| crystal | space group | functional | wavelength (dip in reflectance) [nm] | reflectance (dip in reflectance) [%] |
|---|---|---|---|---|
| BaSrRh2In4 | Amm2 | r2SCAN | 450 | 44 |
| InZnRh4Sc2 | P4/mmm | r2SCAN | 530 | 41 |